Relaxed structures from a DFT study of these cases:
- MoCl5 adsorbed on a full inhibitor layer of octylphosphonic acid (bound by OctPO3H2 → PC8H18O3* + ½ H2; 5.9 per nm²) on bare Mo(110)
- the reaction [C8H17O3P]H* + MoCl5 → [C8H17O3P]MoCl4* + HCl at a full inhibitor layer of octylphosphonic acid (bound by OctPO3H2 → PC8H18O3* + ½ H2; 5.9 per nm²) on bare Mo(110)
- the reaction MoCl5 → MoCl4* + Cl* at a full inhibitor layer of octylphosphonic acid (bound by OctPO3H2 → PC8H18O3* + ½ H2; 5.9 per nm²) on bare Mo(110)
- MoCl5 adsorbed on a full inhibitor layer of octylphosphonic acid (bound by OctPO3H2 → PC8H18O3* + ½ H2; 5.9 per nm²), less one molecule per cell, on bare Mo(110)
- the reaction [C8H17O3P]H* + MoCl5 → [C8H17O3P]MoCl4* + HCl at a full inhibitor layer of octylphosphonic acid (bound by OctPO3H2 → PC8H18O3* + ½ H2; 5.9 per nm²), less one molecule per cell, on bare Mo(110)
- the reaction MoCl5 → MoCl4* + Cl* at a full inhibitor layer of octylphosphonic acid (bound by OctPO3H2 → PC8H18O3* + ½ H2; 5.9 per nm²), less one molecule per cell, on bare Mo(110)

They can include metastable forms and reference structures, such as a clean host or a free molecule. Learned potentials proposed many of the starting structures, and made any amorphous part.

A slab (C64Cl4H143Mo89O24P8, net moment 2.6 μB), relaxed in r2SCAN+rVV10 with the first 44 atoms held:
332
Lattice="12.9631 0 0 -6.1003 11.8623 0 0 0 35" pbc="T T F"
Mo 6.482 0 6
Mo 9.15 0.539 6
Mo 11.819 1.078 6
Mo 1.525 1.618 6
Mo 4.194 2.157 6
Mo 6.863 2.696 6
Mo 9.532 3.235 6
Mo -0.762 3.774 6
Mo 1.906 4.314 6
Mo 4.575 4.853 6
Mo 7.244 5.392 6
Mo -3.05 5.931 6
Mo -0.381 6.47 6
Mo 2.288 7.01 6
Mo 4.957 7.549 6
Mo 7.625 8.088 6
Mo -2.669 8.627 6
Mo 0 9.166 6
Mo 2.669 9.706 6
Mo 5.338 10.245 6
Mo -4.957 10.784 6
Mo -2.288 11.323 6
Mo 0 0 8.223
Mo 2.669 0.539 8.223
Mo 5.338 1.078 8.223
Mo 8.007 1.618 8.223
Mo 10.676 2.157 8.223
Mo 0.381 2.696 8.223
Mo 3.05 3.235 8.223
Mo 5.719 3.774 8.223
Mo 8.388 4.314 8.223
Mo -1.906 4.853 8.223
Mo 0.763 5.392 8.223
Mo 3.431 5.931 8.223
Mo 6.1 6.47 8.223
Mo 8.769 7.01 8.223
Mo -1.525 7.549 8.223
Mo 1.144 8.088 8.223
Mo 3.813 8.627 8.223
Mo 6.482 9.166 8.223
Mo -3.813 9.706 8.223
Mo -1.144 10.245 8.223
Mo 1.525 10.784 8.223
Mo 4.194 11.323 8.223
Mo 11.811 1.088 10.439
Mo 9.524 3.241 10.437
Mo -0.738 3.765 10.44
Mo 7.237 5.377 10.448
Mo -3.04 5.928 10.441
Mo -0.375 6.474 10.448
Mo 7.605 8.093 10.43
Mo -2.667 8.616 10.432
Mo 2.668 9.704 10.433
Mo 5.341 10.238 10.449
Mo -2.292 11.329 10.434
Mo 0.382 11.852 10.424
Mo 9.156 0.54 10.456
Mo 1.543 1.624 10.484
Mo 4.187 2.156 10.5
Mo 6.858 2.712 10.465
Mo 1.922 4.331 10.501
Mo 4.566 4.842 10.514
Mo 2.294 7.001 10.468
Mo 4.953 7.544 10.493
Mo -0.011 9.148 10.458
Mo -4.969 10.795 10.457
Mo 5.321 1.046 12.519
Mo -1.913 4.886 12.517
Mo 8.774 7.04 12.519
Mo -3.841 9.719 12.482
Mo 8.066 1.606 12.565
Mo 10.651 2.204 12.614
Mo 0.358 2.661 12.636
Mo 8.351 4.242 12.647
Mo 0.752 5.434 12.616
Mo 6.086 6.443 12.598
Mo 1.15 8.113 12.608
Mo 3.797 8.636 12.589
Mo -1.099 10.221 12.556
Mo 1.448 10.802 12.554
Mo 4.18 11.315 12.6
Mo 6.845 11.839 12.566
Mo 2.681 0.535 12.709
Mo 2.981 3.273 12.727
Mo 5.821 3.751 12.699
Mo -1.559 7.559 12.687
Mo 3.505 5.948 12.81
Mo 6.495 9.182 12.751
O 7.615 0.253 14.318
O 6.225 7.788 14.385
O -3.59 10.839 14.444
O 3.002 1.818 14.509
O 5.472 2.252 14.452
O -1.903 5.9 14.485
O 3.799 7.438 14.537
O -1.387 8.884 14.481
O 6.887 10.633 14.518
O 3.174 4.69 14.562
O 8.703 6.86 14.626
O 0.193 2.256 14.814
O 10.681 2.545 14.784
O 0.774 5.397 14.79
O 1.095 8.658 14.834
O 3.901 11.546 14.754
O 9.099 4.454 14.929
H 9.768 3.675 14.985
H -2.227 11.429 15.139
P 9.717 5.89 15.225
P 4.329 1.68 15.306
H 8.378 8.206 15.273
P 5.078 7.585 15.439
P -4.794 10.452 15.357
P 2.538 11.785 15.425
O 4.584 0.141 15.534
P -0.279 8.582 15.524
H 11.126 0.121 15.552
H 1.244 2.911 15.625
P 2.01 4.909 15.567
H -0.085 6.429 15.584
H 1.891 9.703 15.595
P -1.082 2.132 15.655
O -4.616 9.012 15.878
H 4.505 9.85 15.955
O 11.704 0.683 16.174
O -0.427 7.177 16.17
O 2.145 10.492 16.185
H 8.988 2.098 16.29
O 1.71 3.552 16.256
O 5.387 6.402 16.32
C 4.927 9.019 16.511
H 1.441 0.568 16.662
C 8.506 1.195 16.658
H 7.434 1.421 16.656
H 2.116 6.989 16.656
H -0.248 10.658 16.68
Cl 7.043 4.042 16.804
H -2.874 7.494 16.753
H 5.96 9.266 16.763
C -3.188 6.455 16.919
C -0.512 9.639 16.947
C -4.827 11.373 16.888
C 4.155 2.304 16.966
H 4.23 3.392 16.959
H -0.668 4.064 16.966
C 2.357 5.969 16.957
H 3.432 5.925 17.129
H -1.597 9.633 17.112
H 3.11 2.069 17.183
C -1.075 3.073 17.168
H 8.712 6.554 17.164
H 7.093 11.301 17.201
H 10.824 3.2 17.402
H 3.103 8.627 17.598
H 5.373 0.706 17.821
C 4.169 8.708 17.81
H -1.397 5.723 17.867
H -2.926 11.271 17.937
H 10.018 0.538 18.047
H 1.288 9.136 18.032
H -3.848 9.768 17.966
C -3.934 10.854 18.027
C 8.958 0.807 18.059
C 5.034 1.714 18.076
H 0.533 5.542 18.057
C -2.441 5.9 18.116
H 5.918 2.34 18.176
H 0.702 2.389 18.196
C 1.613 5.526 18.229
Mo 6.488 5.83 18.154
H 4.479 7.725 18.163
C 0.211 9.175 18.209
H 2.313 11.766 18.347
H 12.26 1.356 18.421
C -0.38 2.399 18.359
H 1.88 4.487 18.427
H 10.074 4.955 18.432
H -0.104 8.156 18.44
Cl 7.17 8.033 18.657
H 5.339 10.245 18.797
H 9.259 2.789 18.892
C 4.393 9.712 18.95
H 3.61 10.468 18.933
H -2.072 7.844 18.983
C 8.713 1.868 19.12
H 7.662 2.166 19.129
Cl 4.656 4.906 19.161
H 0.304 11.087 19.207
C -2.533 6.891 19.275
C 4.279 1.682 19.409
H 3.539 2.491 19.421
H 2.964 6.757 19.358
C -0.068 10.075 19.407
H -5.598 10.902 19.376
C -4.546 11.213 19.382
H 1.551 0.438 19.511
H 3.714 0.751 19.491
C 1.958 6.36 19.466
H -3.583 7.106 19.471
H 1.297 7.222 19.542
H -1.152 10.168 19.544
H -0.367 4.131 19.641
C -0.695 3.09 19.679
H 11.182 3.119 19.82
Cl 7.748 5.084 20.005
C 4.41 9.057 20.328
H -0.807 6.318 20.432
H 5.232 8.338 20.375
H 10.164 1.043 20.482
C 9.103 1.33 20.488
C -1.897 6.363 20.549
H 3.494 8.474 20.463
H -3.928 9.465 20.47
H 5.956 1.071 20.616
C 5.176 1.841 20.625
H 5.691 2.806 20.562
H 2.39 4.591 20.62
H 1.646 9.454 20.55
C -3.864 10.554 20.574
H -2.797 10.804 20.583
H 8.552 0.394 20.652
H -2.235 5.333 20.709
C 0.561 9.539 20.688
H 1.037 2.41 20.767
C 1.896 5.56 20.765
H -0.347 1.336 20.878
C -0.057 2.395 20.875
H 0.198 8.518 20.862
H 0.855 5.333 21.013
H 5.312 10.786 21.256
H 9.41 3.188 21.544
C 4.533 10.044 21.481
H 3.603 10.616 21.581
C 8.836 2.261 21.661
H 7.787 2.571 21.655
H 3.61 6.426 21.721
H -1.946 8.221 21.657
C -2.246 7.173 21.788
H 0.687 11.38 21.805
C 4.393 1.758 21.927
H 3.528 2.435 21.87
C 2.547 6.27 21.943
H -3.337 7.179 21.906
C 0.274 10.371 21.928
H 7.413 10.763 21.897
C -4.477 10.993 21.898
H 1.697 0.222 21.978
H 3.977 0.749 22.042
H -0.81 10.501 22.037
H 2.107 7.269 22.061
C -0.442 3.026 22.206
H -0.147 4.08 22.211
H -1.533 3.022 22.305
H 5.837 8.889 22.745
C 4.847 9.361 22.806
H -0.504 6.606 22.915
H 10.217 1.263 22.983
C 9.171 1.599 22.989
C -1.596 6.604 23.042
H 4.137 8.541 22.966
H 8.574 0.682 23.09
H 5.545 3.151 23.093
H 2.837 4.502 23.138
H -1.882 5.549 23.146
H -4.001 9.277 23.113
H 1.929 9.665 23.113
C -3.833 10.36 23.125
H -2.744 10.495 23.078
H 6.132 1.501 23.164
C 5.217 2.105 23.158
C 0.838 9.756 23.203
H 1.267 2.312 23.303
C 2.407 5.507 23.252
H 0.458 8.732 23.314
H -0.143 1.278 23.423
C 0.173 2.329 23.409
H 1.342 5.356 23.47
H 5.479 11.143 23.832
C 4.799 10.299 24.004
H 9.551 3.388 24.118
H 3.799 10.742 24.076
C 8.934 2.484 24.204
H 7.895 2.831 24.202
H 4.131 6.328 24.238
H -1.681 8.401 24.221
C -1.953 7.344 24.322
H 0.86 11.584 24.331
H 1.942 0.169 24.425
H 3.527 2.458 24.435
C 3.06 6.206 24.437
C -4.35 10.954 24.428
H 4.16 0.828 24.519
C 4.46 1.881 24.46
H 2.65 7.22 24.524
H -3.04 7.325 24.455
H -0.595 10.638 24.534
C 0.495 10.557 24.452
H -5.439 10.846 24.462
C -0.195 2.986 24.732
H 0.159 4.022 24.729
H -1.286 3.043 24.811
H 6.15 9.17 25.273
C 5.148 9.607 25.314
H -0.185 6.746 25.422
H 10.273 1.415 25.538
C 9.237 1.766 25.512
C -1.272 6.748 25.546
H 4.448 8.794 25.522
H 8.597 0.888 25.634
C 5.266 2.252 25.696
H 5.571 3.301 25.667
H 3.256 4.443 25.687
C 2.86 5.46 25.75
H -1.585 5.712 25.702
H -3.953 9.26 25.727
H 2.158 9.9 25.677
C 1.068 9.956 25.726
C -3.739 10.33 25.674
H -2.651 10.446 25.683
H 6.174 1.648 25.766
H 1.461 2.216 25.904
C 0.369 2.255 25.942
H 0.691 8.942 25.884
H 0.006 1.223 25.98
H 1.799 5.381 26
H 5.119 10.299 26.158
H 9.082 2.413 26.378
H -1.504 7.31 26.453
H 4.692 2.097 26.613
H 3.361 5.961 26.58
H 0.805 10.549 26.605
H -4.128 10.795 26.583
H 0.085 2.745 26.876
